{"compound": "PbB2Te4", "space_group": "I422", "method": "PET-OMat-S (machine-learned potential)", "V/N [Å³/atom]": 28.3}